At the HSE06 level, wz-Al₀.₆₇Sc₀.₃₃N with Ge and compensating vacancies on 6.25% and 2.08% of the cation lattice sites, respectively (fully relaxed, single Al₂₈Sc₁₆Ge₃N₄₈ SQS, single domain) (remark: not checked against measurements) shows an elastic stiffness coefficient c11 (Voigt notation) of 298 GPa, an elastic stiffness coefficient c12 (Voigt notation) of 140 GPa, an elastic stiffness coefficient c13 (Voigt notation) of 122 GPa, an elastic stiffness coefficient c33 (Voigt notation) of 200 GPa and an elastic stiffness coefficient c44 (Voigt notation) of 98 GPa.
According to transition-state theory on r2SCAN+rVV10, the reaction H* + H* → H2(g) (recombinative desorption) at neighbouring atoms of two dimers in one row (Si-H and Si-H) on otherwise clean (001) surface of Si₀.₂₅Ge₀.₇₅, 2×1 reconstructed (surface cell area 2.51 nm²) (remark: this method missed its lab check on barriers; one random arrangement of the alloy) has a log k (base 10, s⁻¹), 300 °C of -4.3, a log k (base 10, s⁻¹), 400 °C of -1.7 and a log k (base 10, s⁻¹), 500 °C of 0.3.
According to transition-state theory on ωB97M-V//r2SCAN+rVV10, the reaction C5HF6O2* + H2 → Hhfac + H* at a full inhibitor layer of hexafluoroacetylacetone (enol) (bound by Hhfac + OH* → C5HO2F6* + H2O; 0.7 per nm²) on methylated a-SiO₂ slab modeling SiOCH, bearing 2.8 Si-CH₃ groups and 1.4 OH groups per nm² (A = 1.45 nm², P = 10 Pa) (remark: r2SCAN+rVV10 missed its lab check on layers' densities and losses; one patch of a glass that a learned potential made; the slab may have a lower form) has an Arrhenius activation energy of the reaction from the adsorbed state at 250 °C of 1.99 eV, a log10 k_fwd (k_fwd in s⁻¹, adsorbed reactant) at 250 °C of -10.4, a log10 k_r (reverse reaction, k_r in s⁻¹) at 250 °C of -1.7, an activation energy from the local Arrhenius slope for gaseous product desorption at 250 °C of 0.53 eV, a log10 of the rate coefficient for desorption of the gaseous product in s⁻¹ at 250 °C of 12.7 and a log10 of the reactive sticking coefficient at 250 °C of -23.0.
At the optB88-vdW//rev-vdW-DF2 level, CH₂C(C)CH₂* → CH₂CCH₂* + C* on the Mo/N-terminated β-Mo₂N(001) surface (remark: the same calculation in rev-vdW-DF2 missed its lab check) shows an intrinsic activation energy of the surface step, from the adsorbed reactant of 1.95 eV.
At the ωB97M-V/SMD//B3LYP-D4 level, the fourth transition state in the aqueous cleavage of the Si-N bond of Si(NH2)3-NHSi(OH)3 (a cluster model of silicon nitride) by water (3 further explicit waters, in pure water, associative path; at this point: H transfer) shows a Wiberg bond order between the central Si and the leaving N of 0.47, an IAO partial charge of the central Si of 1.74 e and an IAO charge q(N) of the leaving atom of -0.96 e.
According to r2SCAN, an O atom (bonded to 1 In, 1 Ga and 2 Zn at 1.88 to 2.27 Å) in In-Ga-Zn oxide (amorphous, 2:1:1 metal atomic ratio) (melt-quench model no. 5, without defects) (remark: such values missed their lab check; a learned potential made the glass) has a NQCC C_Q for ¹⁷O of 1.90 MHz and a η_Q of 0.45.
At the LAK + Boltzmann transport with a constant mean free path level, YIrSi3 (I4mm) (r2SCAN structure) (remark: not checked against measurements) shows a transverse orbital magnetoresistance Δρ/ρ at Bλ = 100 T nm (averaged over three axes) of 0.86 %, a transverse orbital magnetoresistance Δρ/ρ at Bλ = 1000 T nm (averaged over three axes) of 29 %, a longitudinal Lorentz-force magnetoresistance Δρ/ρ_0 (three-axis mean, B × mean free path = 100 T nm) of 0.29 % and a longitudinal Lorentz-force magnetoresistance Δρ/ρ_0 (three-axis mean, B × mean free path = 1000 T nm) of 9.4 %.
According to r2SCAN, a Zn atom (bonded to 5 O; 3.33 Å from the defect) at an O vacancy holding one H (charge -1; as H on metal; the missing O was bonded to 1 In, 1 Ga and 2 Zn; nearest metals In at 1.9 Å, Ga at 1.9 Å, Zn at 2.4 Å, Zn at 2.4 Å and Zn at 3.4 Å) in In-Ga-Zn oxide (amorphous, 2:1:3 metal atomic ratio) (remark: not checked against measurements; a learned potential made the glass; it may ionize in a larger cell; metals trap two of the electrons, and in HSE06 such forms are almost never as stable as charge +1; without the cell's charged background, about 0.2 eV higher per unit of positive charge; with the core hole its sign may differ) has a Zn 1s XPS binding energy shift (initial-state approximation) referenced to the mean of all Zn sites in the defect-free film of 0.27 eV and a defect-induced initial-state shift in the Zn 1s binding energy of the same atom of 0.05 eV.
At the ωB97X-D3(BJ) level, gaseous AlMe3(NHMe2) (name: (dimethylamine)trimethylaluminium) shows a Hirshfeld charge q(Al) of 0.42 e, a Hirshfeld charge on each CH3 ligand of -0.25 e and a Hirshfeld charge on the dimethylamine ligand of 0.33 e.
According to transition-state theory on ωB97M-V//r2SCAN+rVV10, the reaction PH3(g) + Cl* → PH2* + HCl(g) (exchange with a surface group; the two bonds swap partners) at a surface Ge atom next to Si on Cl-covered Si(001)-2×1 (2.36 nm² cell) (remark: not checked against measurements) has a log₁₀ of the rate of crossing the barrier from the gas, per free site, in s⁻¹, at p = 1 Torr and T = 400 °C of -3.0, a log₁₀ of the rate of crossing the barrier from the gas, per free site, in s⁻¹, at p = 1 Torr and T = 600 °C of -1.8, a log₁₀ of the rate of crossing the barrier from the gas, per free site, in s⁻¹, at p = 1 Torr and T = 800 °C of -0.9 and a log₁₀ of the rate of crossing the barrier from the gas, per free site, in s⁻¹, at p = 1 Torr and T = 1000 °C of -0.3.
At the rev-vdW-DF2//r2SCAN+rVV10 level, the reaction Al(acac)3* + 3 H* (on O) → Al vacancy holding 3 H + Al(acac)3(g) at a top Al atom (originally bonded to 3 O) on bare amorphous Al2O3 (1.11 nm² cell) (remark: not checked against measurements; crowded by its periodic images; one patch of a glass that a learned potential made) shows a desorption energy of the etching product of 2.19 eV.
At the HSE06 level, C on N's site in beta-Si3N4 (P63/m) (charge 0, spin 1/2, on the N site with 3 Si at a mean 1.73 Å, about C3h symmetry, nucleus: C with 3 Si at 1.81 Å, part of the defect and with the most spin) shows an A_iso(¹³C) of 57.2 MHz, a b(¹³C) (where A∥ = a + 2b) of 65.6 MHz, a ∫(ρ↑ − ρ↓) dV over the atom's Voronoi cell of 0.730 electrons, a PAW-sphere s spin population of the atom of 0.021 electrons and a local p-channel spin population (PAW-sphere projection) of 0.366 electrons.